Relaxed structures from a DFT study of interstitial O at the P core of the 30° Shockley partial in InP (F-43m)

They can include metastable forms and reference structures, such as a clean host or a free molecule. Learned potentials proposed many of the starting structures, and made any amorphous part.

The defect in the dipole's cell (In288OP288, charge -2), relaxed in r2SCAN:
577
Lattice="22.3452 -20.4671 0.9988 21.172 20.4671 -0.9253 0 0 16.707" pbc="T T T"
P 13.012 9.792 -0.419
In 27.558 7.231 -0.256
P 27.528 9.786 -0.253
In 15.439 10.63 -0.283
In 29.924 10.671 -0.34
P 15.469 13.192 -0.252
P 17.899 6.383 -0.242
P 25.152 6.379 -0.199
In 20.316 7.226 -0.201
P 20.294 9.783 -0.211
In 22.708 10.635 -0.202
P 22.716 13.191 -0.158
In 17.893 14.04 -0.169
In 25.128 14.053 -0.192
P 17.959 16.596 -0.069
P 25.171 16.604 -0.104
In 20.383 17.465 -0.038
In 13.495 -3 0.239
In 27.997 -2.982 0.225
O 9.552 -0.634 0.261
P 11.125 -3.883 0.419
P 32.978 -3.743 0.362
In 11.154 -6.42 0.453
In 32.952 -6.325 0.474
P 8.747 -7.257 0.628
In 6.401 -2.957 0.751
In 35.419 -2.93 0.849
P 6.469 -0.409 0.896
In 4.127 0.455 1.01
P 42.919 -0.444 1.141
In 40.54 0.425 1.189
P 35.622 -0.398 1.287
P 4.428 3.002 1.253
In 6.907 3.78 1.314
P 6.937 6.358 1.415
In 35.929 3.885 1.528
P 35.975 6.435 1.574
In 9.369 7.194 1.59
P 11.891 2.954 1.697
P 33.523 3.127 1.692
P 14.251 6.39 1.746
In 31.151 7.302 1.704
P 31.134 9.846 1.735
In 11.798 10.669 1.652
P 9.837 -0.609 1.829
In 14.302 3.827 1.82
P 28.768 6.392 1.828
In 16.673 7.229 1.837
P 16.662 9.789 1.815
In 26.317 10.629 1.843
P 19.183 2.975 1.933
In 28.829 3.832 1.886
P 21.529 6.374 1.895
In 23.939 7.223 1.889
P 23.909 9.777 1.884
In 19.083 10.635 1.877
P 19.103 13.193 1.92
P 26.306 13.178 1.887
In 21.522 14.05 1.94
P 31.268 -0.455 1.972
P 26.43 2.971 1.951
In 21.594 3.818 1.954
P 21.582 16.606 2.037
In 24.002 17.478 2.006
P 16.912 -0.425 2.107
P 24.177 -0.442 2.101
In 12.136 0.424 2.064
In 19.315 0.421 2.089
In 26.576 0.417 2.064
P 19.522 -17.483 2.305
In 21.931 -16.619 2.264
P 22.007 -14.06 2.34
In 24.425 -13.209 2.348
In 21.997 -6.393 2.331
P 21.931 -3.838 2.252
P 29.235 -3.841 2.345
In 17.076 -2.976 2.262
In 24.342 -2.994 2.259
In 33.51 0.66 2.333
In 17.205 -13.191 2.402
P 17.206 -10.637 2.429
P 24.449 -10.649 2.368
In 19.614 -9.792 2.374
In 26.872 -9.811 2.413
P 19.587 -7.237 2.351
P 26.861 -7.25 2.375
In 14.741 -6.383 2.422
In 29.283 -6.4 2.449
P 14.681 -3.83 2.352
In 31.654 -2.953 2.386
P 31.732 -10.69 2.545
In 12.368 -9.773 2.549
P 12.336 -7.22 2.567
P 34.166 -7.22 2.591
In 9.938 -3.055 2.551
In 7.534 -6.429 2.731
In 36.601 -6.401 2.825
P 7.544 -3.896 2.806
P 36.659 -3.842 2.922
In 39.108 -3.013 3.028
In 7.772 0.403 2.985
P 2.985 -0.43 3.113
In 0.599 0.432 3.171
P 39.363 -0.465 3.262
In 36.976 0.367 3.364
P 8.114 2.939 3.433
P 37.1 2.95 3.576
In 10.579 3.732 3.733
P 10.583 6.322 3.708
In 34.771 7.302 3.664
In 32.383 3.995 3.805
P 32.348 6.524 3.796
In 13.001 7.211 3.817
P 13.011 9.789 3.76
In 29.928 10.671 3.84
P 15.532 2.975 3.944
P 17.894 6.377 3.938
In 27.559 7.241 3.918
P 27.528 9.794 3.925
In 15.436 10.636 3.893
P 15.464 13.201 3.925
P 30.04 2.971 3.959
In 17.95 3.817 4.008
In 25.215 3.822 4.03
P 25.154 6.378 3.976
In 20.311 7.222 3.978
P 20.294 9.781 3.966
In 22.708 10.635 3.976
P 22.722 13.192 4.021
In 17.892 14.043 4.011
In 25.134 14.055 3.992
In 30.127 0.391 4.098
P 22.812 2.968 4.052
P 17.959 16.601 4.119
P 25.184 16.611 4.079
In 20.386 17.467 4.138
P 27.74 -0.453 4.184
P 13.254 -0.433 4.235
P 20.551 -0.435 4.177
In 15.664 0.422 4.181
In 22.95 0.415 4.17
P 23.138 -17.474 4.341
In 25.567 -16.618 4.346
In 20.7 -2.986 4.324
In 18.318 -16.632 4.404
P 25.637 -14.057 4.435
In 20.803 -13.212 4.435
P 23.216 -7.246 4.424
In 18.365 -6.385 4.433
P 18.296 -3.832 4.352
P 25.571 -3.85 4.363
In 13.46 -2.981 4.438
In 27.988 -2.996 4.408
P 18.395 -14.07 4.475
In 28.071 -13.227 4.493
P 20.821 -10.653 4.457
P 28.097 -10.657 4.508
In 15.994 -9.781 4.519
In 23.234 -9.804 4.454
P 15.961 -7.231 4.502
In 25.634 -6.406 4.452
P 32.99 -3.732 4.536
P 13.587 -10.617 4.618
In 30.525 -9.805 4.616
P 30.536 -7.227 4.557
In 11.126 -6.362 4.675
In 32.955 -6.317 4.651
P 11.069 -3.804 4.703
P 8.738 -7.252 4.81
In 6.428 -2.994 4.937
In 35.456 -2.974 5.021
P 6.643 -0.438 5.114
In 33.59 0.655 5.131
In 4.248 0.431 5.188
P 42.905 -0.44 5.316
In 40.512 0.423 5.385
P 4.433 2.991 5.431
P 35.829 -0.475 5.492
In 6.878 3.828 5.498
P 6.93 6.393 5.596
In 35.953 3.894 5.673
P 35.982 6.441 5.726
In 9.369 7.202 5.776
In 11.799 10.67 5.83
P 11.851 2.91 5.876
P 33.565 3.105 5.861
P 14.238 6.366 5.927
In 31.145 7.308 5.905
P 31.132 9.849 5.92
In 14.267 3.795 6.006
In 28.818 3.835 6.025
P 28.763 6.394 6
In 16.659 7.217 6.013
P 16.656 9.78 5.989
In 26.322 10.637 6.024
P 19.186 2.974 6.111
P 26.423 2.97 6.121
In 21.597 3.818 6.133
P 21.531 6.375 6.072
In 23.942 7.225 6.064
P 23.913 9.781 6.062
In 19.077 10.627 6.052
P 19.103 13.186 6.094
P 26.319 13.19 6.072
In 21.52 14.047 6.116
P 31.467 -0.384 6.175
In 19.329 0.419 6.249
P 21.586 16.604 6.21
In 24.005 17.477 6.188
P 16.931 -0.43 6.264
P 24.156 -0.449 6.27
In 12.017 0.369 6.347
In 26.542 0.416 6.254
In 21.933 -16.622 6.437
P 21.927 -3.841 6.418
In 17.073 -2.982 6.432
In 24.338 -2.999 6.433
P 19.519 -17.483 6.481
P 22.009 -14.062 6.516
In 24.428 -13.209 6.524
P 24.452 -10.648 6.545
In 19.615 -9.793 6.546
P 19.586 -7.239 6.517
In 21.995 -6.395 6.503
P 14.681 -3.838 6.522
P 29.261 -3.819 6.519
In 17.212 -13.189 6.57
P 17.208 -10.638 6.594
In 26.877 -9.807 6.59
P 26.871 -7.243 6.552
In 14.746 -6.388 6.595
In 29.294 -6.383 6.625
In 31.682 -2.909 6.562
P 31.732 -10.685 6.726
In 12.372 -9.788 6.718
P 12.346 -7.241 6.735
P 34.165 -7.22 6.768
In 7.551 -6.412 6.924
In 9.937 -2.942 6.881
In 36.6 -6.405 7.013
P 7.563 -3.873 7.016
P 36.65 -3.847 7.126
In 39.09 -2.996 7.209
P 3.017 -0.43 7.264
In 0.626 0.43 7.322
In 7.838 0.419 7.25
P 39.307 -0.443 7.465
In 36.918 0.454 7.606
P 8.081 2.972 7.601
P 10.084 -0.553 7.653
P 37.099 3.01 7.76
In 34.77 7.26 7.83
In 10.553 3.714 7.908
P 10.579 6.31 7.889
P 13.008 9.783 7.938
In 32.364 3.901 7.953
P 32.355 6.452 7.961
In 12.994 7.203 7.996
In 29.922 10.666 8.021
P 15.54 2.957 8.117
P 29.998 2.998 8.125
P 17.893 6.378 8.113
In 27.558 7.229 8.097
P 20.29 9.781 8.143
P 27.526 9.783 8.102
In 15.435 10.624 8.071
P 15.469 13.188 8.101
In 30.175 0.451 8.204
P 22.823 2.968 8.227
In 17.949 3.82 8.182
In 25.225 3.823 8.208
P 25.152 6.377 8.153
In 20.31 7.223 8.154
In 22.705 10.635 8.153
P 22.715 13.192 8.199
In 17.893 14.038 8.183
In 25.127 14.054 8.171
P 20.57 -0.437 8.339
P 27.782 -0.438 8.331
In 22.962 0.414 8.346
P 17.963 16.595 8.281
P 25.171 16.609 8.267
In 20.387 17.465 8.309
P 13.392 -0.452 8.433
In 15.76 0.405 8.377
P 23.138 -17.476 8.517
In 25.566 -16.624 8.524
P 18.309 -3.841 8.515
P 25.577 -3.843 8.536
In 20.708 -2.989 8.495
In 18.332 -16.619 8.584
P 25.636 -14.061 8.611
In 20.806 -13.207 8.61
P 20.821 -10.647 8.633
In 23.236 -9.8 8.63
P 23.216 -7.242 8.598
In 18.37 -6.394 8.603
In 25.636 -6.401 8.627
In 13.497 -2.993 8.636
In 27.995 -2.983 8.576
P 18.396 -14.058 8.651
In 28.066 -13.221 8.681
P 28.094 -10.653 8.691
In 15.995 -9.802 8.69
P 15.97 -7.252 8.666
P 30.532 -7.228 8.735
P 32.978 -3.741 8.715
P 13.594 -10.661 8.775
In 30.522 -9.804 8.795
In 32.952 -6.322 8.828
In 11.166 -6.447 8.872
P 11.139 -3.921 8.908
P 8.748 -7.264 8.994
In 6.409 -2.979 9.131
In 35.419 -2.928 9.201
P 6.55 -0.423 9.317
In 4.176 0.434 9.398
P 42.936 -0.444 9.47
In 40.553 0.426 9.529
P 35.619 -0.396 9.635
P 4.416 2.992 9.62
In 6.868 3.818 9.691
P 6.925 6.385 9.782
In 35.928 3.884 9.874
P 35.972 6.433 9.913
P 11.833 2.864 10.047
P 33.522 3.125 10.042
In 9.365 7.196 9.952
In 11.796 10.668 10.005
P 14.23 6.341 10.101
In 31.148 7.284 10.057
P 31.136 9.825 10.088
In 14.26 3.763 10.174
In 28.827 3.824 10.238
P 21.533 6.379 10.246
P 28.764 6.383 10.18
In 16.652 7.205 10.19
In 23.943 7.225 10.241
P 16.651 9.77 10.168
P 23.909 9.779 10.237
In 19.072 10.624 10.23
In 26.318 10.628 10.197
P 26.309 13.177 10.247
P 31.263 -0.455 10.325
P 19.2 2.976 10.28
P 26.429 2.967 10.303
In 21.605 3.824 10.304
P 19.094 13.184 10.274
In 21.512 14.044 10.295
P 17.035 -0.444 10.436
P 24.178 -0.443 10.446
In 19.401 0.426 10.428
In 26.576 0.413 10.414
P 21.565 16.601 10.392
In 23.98 17.476 10.37
In 12.042 0.315 10.488
In 21.937 -16.62 10.615
P 21.93 -3.837 10.596
In 17.116 -2.995 10.609
In 24.342 -2.995 10.607
P 19.526 -17.482 10.658
P 22.007 -14.06 10.693
In 24.427 -13.212 10.701
P 24.447 -10.651 10.723
In 19.612 -9.793 10.723
P 26.858 -7.252 10.731
P 19.586 -7.238 10.696
In 21.995 -6.393 10.68
P 14.739 -3.877 10.689
P 29.232 -3.84 10.699
In 31.652 -2.953 10.739
In 33.507 0.659 10.684
In 17.203 -13.194 10.751
P 17.204 -10.641 10.775
In 26.871 -9.814 10.774
In 14.772 -6.422 10.769
In 29.28 -6.399 10.804
P 31.73 -10.689 10.903
In 12.393 -9.864 10.887
P 12.397 -7.335 10.903
P 34.165 -7.22 10.945
In 7.54 -6.437 11.098
In 9.967 -3.141 11.051
In 36.6 -6.402 11.177
P 7.542 -3.9 11.196
P 36.658 -3.842 11.273
In 39.106 -3.011 11.376
P 2.96 -0.432 11.467
In 0.58 0.434 11.514
In 7.656 0.396 11.483
P 39.362 -0.462 11.6
In 36.974 0.371 11.71
P 9.947 -0.662 11.796
P 8.09 2.932 11.782
P 37.096 2.955 11.928
In 34.778 7.27 12.021
In 10.571 3.698 12.088
P 10.578 6.296 12.062
P 13.007 9.779 12.111
In 32.382 3.986 12.159
P 32.348 6.513 12.151
In 12.993 7.199 12.165
In 15.431 10.63 12.245
In 29.924 10.644 12.194
P 15.56 2.966 12.286
P 30.037 2.966 12.314
P 17.9 6.382 12.288
P 25.153 6.376 12.328
In 20.316 7.225 12.329
In 27.558 7.232 12.272
P 20.291 9.781 12.319
P 27.524 9.782 12.277
In 22.705 10.632 12.33
P 15.458 13.196 12.277
In 25.122 14.045 12.347
P 22.819 2.969 12.404
In 17.968 3.825 12.351
In 25.219 3.82 12.384
P 22.711 13.186 12.375
In 17.884 14.039 12.364
P 25.151 16.596 12.439
P 13.508 -0.487 12.496
P 27.734 -0.453 12.54
P 20.585 -0.434 12.541
In 15.839 0.421 12.499
In 22.976 0.416 12.528
In 30.123 0.387 12.453
P 17.945 16.597 12.471
In 20.369 17.467 12.491
P 23.129 -17.474 12.701
In 25.56 -16.619 12.712
P 18.322 -3.84 12.709
P 25.565 -3.848 12.718
In 20.719 -2.986 12.679
In 18.316 -16.63 12.755
P 18.39 -14.066 12.828
P 25.632 -14.058 12.792
In 20.799 -13.21 12.786
P 20.814 -10.649 12.811
In 23.229 -9.802 12.807
P 23.21 -7.243 12.778
In 18.379 -6.392 12.789
In 25.629 -6.404 12.807
In 13.54 -3.028 12.776
In 27.984 -2.996 12.762
In 28.068 -13.234 12.872
P 28.095 -10.662 12.873
In 16 -9.799 12.875
P 15.98 -7.25 12.86
P 30.534 -7.227 12.911
P 32.989 -3.732 12.889
P 13.601 -10.657 12.978
In 30.521 -9.804 12.973
In 11.19 -6.558 13.009
In 32.953 -6.317 13.004
P 11.23 -4.055 13.027
P 8.749 -7.283 13.165
In 6.379 -2.983 13.303
In 35.456 -2.973 13.373
In 33.591 0.652 13.483
P 6.485 -0.446 13.576
In 4.139 0.436 13.587
P 42.88 -0.44 13.658
In 40.492 0.425 13.732
P 35.833 -0.475 13.842
P 4.421 2.99 13.799
In 6.893 3.768 13.885
P 10.008 -0.625 14.022
In 35.952 3.892 14.034
P 6.933 6.348 13.965
P 35.98 6.439 14.098
In 9.365 7.189 14.125
P 11.905 2.908 14.217
P 33.564 3.102 14.217
In 11.795 10.665 14.179
In 14.304 3.814 14.342
P 14.25 6.379 14.273
In 31.144 7.296 14.26
P 16.658 9.784 14.341
P 31.136 9.833 14.275
In 28.817 3.831 14.381
P 21.536 6.38 14.423
P 28.761 6.388 14.355
In 16.67 7.224 14.364
In 23.946 7.228 14.417
P 23.916 9.784 14.414
In 19.078 10.628 14.406
In 26.326 10.64 14.375
P 19.096 13.185 14.447
P 26.328 13.193 14.418
P 31.467 -0.384 14.53
In 12.27 0.368 14.532
P 19.198 2.978 14.46
P 26.421 2.969 14.477
In 21.606 3.824 14.484
In 21.511 14.043 14.469
In 23.974 17.471 14.543
P 16.993 -0.433 14.631
P 24.154 -0.446 14.641
In 19.376 0.427 14.619
In 26.542 0.415 14.615
P 21.562 16.598 14.564
P 19.509 -17.482 14.835
In 21.922 -16.618 14.792
P 21.928 -3.839 14.784
In 17.112 -2.985 14.792
In 24.338 -2.996 14.792
P 22.001 -14.057 14.869
In 17.209 -13.189 14.93
In 24.42 -13.205 14.877
P 24.448 -10.644 14.898
In 19.613 -9.792 14.905
In 26.873 -9.804 14.947
P 19.585 -7.237 14.884
P 26.868 -7.241 14.906
In 21.994 -6.393 14.863
P 14.731 -3.859 14.881
P 29.259 -3.818 14.873
In 31.681 -2.909 14.916
P 17.206 -10.637 14.961
In 14.766 -6.408 14.952
In 29.292 -6.382 14.979
In 9.991 -3.017 15.015
P 31.729 -10.695 15.076
In 12.392 -9.85 15.089
P 12.389 -7.317 15.107
P 34.162 -7.223 15.12
In 7.56 -6.397 15.264
P 7.586 -3.853 15.348
In 36.597 -6.407 15.366
P 36.646 -3.849 15.48
In 39.086 -2.996 15.565
P 2.918 -0.437 15.637
In 8.004 0.304 15.626
In 0.554 0.439 15.682
P 39.304 -0.443 15.822
In 36.916 0.452 15.962
P 8.172 2.884 15.96
P 37.096 3.007 16.12
P 10.594 6.316 16.233
In 34.77 7.267 16.206
In 10.613 3.725 16.25
In 32.366 3.902 16.309
P 32.356 6.454 16.321
In 13.006 7.215 16.341
P 15.549 2.977 16.466
P 30 2.999 16.481
In 17.962 3.825 16.531
In 30.177 0.451 16.561
P 22.819 2.97 16.585
In 25.223 3.823 16.564
P 13.359 -0.45 16.706
P 20.556 -0.434 16.733
P 27.784 -0.436 16.69
In 15.739 0.425 16.68
In 22.952 0.416 16.719
P 23.125 -17.471 16.871
In 18.328 -16.618 16.941
In 25.554 -16.612 16.879
P 18.306 -3.834 16.897
P 25.577 -3.84 16.894
In 20.707 -2.986 16.863
P 18.394 -14.058 17.01
P 25.631 -14.052 16.964
In 20.803 -13.205 16.966
In 28.068 -13.231 17.034
P 28.095 -10.661 17.042
P 20.82 -10.646 16.99
In 23.234 -9.799 16.985
P 15.966 -7.241 17.047
P 23.217 -7.24 16.956
In 18.368 -6.389 16.972
In 25.636 -6.398 16.982
In 15.993 -9.794 17.057
In 30.522 -9.807 17.145
P 30.532 -7.231 17.087
P 13.593 -10.652 17.176
